PET-OMAD-S (machine-learned potential) gives Ca₃AuSn₃Ge₂ (P6̄2m) a bulk modulus of 55 GPa. DFT-PBEsol gives Cr3WMo2C6 (P3m1) a bulk modulus of 370 GPa. MACE-MPA-0 (machine-learned potential) gives TaTi₂Fe (Ama2) (remark: doubtful: it relaxed to a cell whose proportions differ from the given one's by over 8%) a bulk modulus of 130 GPa. MACE-MPA-0 (machine-learned potential) predicts that Co₃Ag₂Cu₂ (R3m) has a bulk modulus of 132 GPa. DFT-PBEsol predicts that Y5Cd (P4/mmm) has a bulk modulus of 46 GPa. DFT-r2SCAN gives Ti₂NbP (Cmcm) a bulk modulus of 173 GPa. SevenNet-l3i5 (machine-learned potential) predicts that lead aluminate (Ama2) has a bulk modulus of 65 GPa. DFT-PBEsol predicts that CaHf₃N₄ (P6₃/mmc) has a bulk modulus of 222 GPa. DFT-PBEsol predicts that Ti₃SnC (Pm3̄m) has a bulk modulus of 162 GPa. GFN1-xTB (tight binding) gives V4C3Si (P63/mmc) a bulk modulus of 160 GPa. rVV10 predicts that Li₂OsCl₆ (R3̄) has a bulk modulus of 22 GPa. PET-OMAD-S+D3(BJ) (machine-learned potential) gives Ga₅PAs₃Sb (Cm) a bulk modulus of 69 GPa. EAM (force field) predicts that Co2Pt6Cu5Ni3 (C2) has a bulk modulus of 190 GPa. PET-OMAD-S (machine-learned potential) gives Tl₄Ga₄S₆TeSe (Cm) a bulk modulus of 31 GPa. SevenNet-0 (machine-learned potential) predicts that Hf₅ZrFe₂ (Cm) has a bulk modulus of 97 GPa. DFT-PBEsol predicts that LaSnSe (I4/mmm) has a bulk modulus of 62 GPa.